Calculated properties

With r²SCAN, we obtain for hexagonal Ca₃Ga₄Ge₂ (P6̄2m, no. 189) an interband imaginary permittivity ε″ at 3 eV of 15 and an interband imaginary permittivity ε″ at 5 eV of 4.9.

Calculations on triclinic CrV₂O₆ (P1̄, no. 2) with r²SCAN+U yield a CBM effective mass of 5.30 mₑ.

With r²SCAN, we obtain for hexagonal Sc₅ZnIn₃ (P6₃/mcm, no. 193) an interband imaginary permittivity ε″ at 3 eV of 8.8 and an interband imaginary permittivity ε″ at 5 eV of 11.

With HSE, we obtain for triclinic C₁₁H₉BrN₂O₂ (P1̄, no. 2) a calculated bandgap of 3.89 eV.